compound & case & method & remark & result \\
\hline
Si(100)-(2×1), with one F on each dimer atom & etch step (*Si)2(*SiF)SiF + HF(g) → (*Si)2SiF2 + *SiHF (HF breaking the Si-Si dimer bond), 1.18 nm² cell & transition-state theory on ωB97M-V//r2SCAN+rVV10 with a CCSD(T) cluster correction & r2SCAN+rVV10 missed its lab check on barriers & base-10 logarithm of the forward rate per unoccupied site in s⁻¹, from the gas at 1 Torr, 25 °C -20.6; base-10 logarithm of the forward rate per unoccupied site in s⁻¹, from the gas at 1 Torr, 250 °C -10.4; base-10 logarithm of the forward rate per unoccupied site in s⁻¹, from the gas at 1 Torr, 600 °C -4.9; log10 of the rate constant (s⁻¹) from the adsorbed state at 25 °C -15.1; log10 of the rate constant (s⁻¹) from the adsorbed state at 250 °C -3.2 \\
amorphous SiO$_{2}$ with a surface OH density of 4.1 nm⁻² & etch step (*O)2SiF2 + FNO(g) → (*O)SiF3 + *ONO (FNO breaking the Si-O back bond; once the site has reacted with 1 HF), at the Si that starts bonded to F at 1.57, F at 1.58, O at 1.60 and O at 1.61 Å, whose 1.61 Å bond breaks, 1.45 nm² cell & transition-state theory on HSE06-D3(BJ)//r2SCAN+rVV10 with a CCSD(T) cluster correction & r2SCAN+rVV10 missed its lab check on barriers; a lower path may exist; one patch of a glass that a learned potential made; one site of one small amorphous model; the surface is metastable, as it has a lower form & log10 of the forward rate per vacant site (s⁻¹) from the gas at a reactant partial pressure of 1 Torr and 25 °C -1.0; log10 of the forward rate per vacant site (s⁻¹) from the gas at a reactant partial pressure of 1 Torr and 250 °C 0.0; log10 of the forward rate per vacant site (s⁻¹) from the gas at a reactant partial pressure of 1 Torr and 600 °C 0.7; log10 of the rate constant in s⁻¹ for reaction from the adsorbed state at 25 °C 2.6; log10 of the rate constant in s⁻¹ for reaction from the adsorbed state at 250 °C 6.4; log10 of the rate constant in s⁻¹ for reaction from the adsorbed state at 600 °C 8.4 \\